First-principles data

r2SCAN+rVV10 run on Cd2PCl (I-42d, #122) finished: magnetic moment per atom = 0.00 Bohr magnetons per atom
r2SCAN+rVV10 run on Lu2PBr2 (P-3m1, #164) finished: magnetic moment per atom = 0.00 Bohr magnetons per atom
r2SCAN+rVV10 run on Na4CaBi2 (R3m, #160) finished: magnetic moment per atom = 0.00 Bohr magnetons per atom
PBE run on PdSn (Pm-3m, #221) finished: magnetic moment per atom = 0.00 Bohr magnetons per atom
PBE run on CsRhS2 (R3m) finished: magnetic moment per atom = 0.00 Bohr magnetons per atom
r2SCAN+rVV10 run on VMo2NiB3 (Cmcm, #63) finished: magnetic moment per atom = 0.00 Bohr magnetons per atom
r2SCAN+rVV10 run on CaPb2WO6 (R3, #146) finished: magnetic moment per atom = 0.00 Bohr magnetons per atom
r2SCAN run on SrHg3Bi (I4mm, #107) finished: magnetic moment per atom = 0.00 Bohr magnetons per atom
HSE06 run on NaTl2BiF6 (Fm-3m, #225) finished: magnetic moment per atom = 0.00 Bohr magnetons per atom
r2SCAN+rVV10 run on NaSi3BO8 (P-1, #2) finished: magnetic moment per atom = 0.00 Bohr magnetons per atom
r2SCAN+rVV10 run on SrSbF5 (Pbcm, #57) finished: magnetic moment per atom = 0.00 Bohr magnetons per atom
r2SCAN run on NaCuHfSe2S (Cmcm, #63) finished: magnetic moment per atom = 0.00 Bohr magnetons per atom
r2SCAN+rVV10 run on Zr7P6Te2 (P-3m1, #164) finished: magnetic moment per atom = 0.00 Bohr magnetons per atom
r2SCAN run on LiSi2As3 (Cc, #9) finished: magnetic moment per atom = 0.00 Bohr magnetons per atom
rev-vdW-DF2 run on Sb2Po2Se (R-3m, #166) finished: magnetic moment per atom = 0.00 Bohr magnetons per atom
PBE run on Li2PdZn (F-43m) finished: magnetic moment per atom = 0.00 Bohr magnetons per atom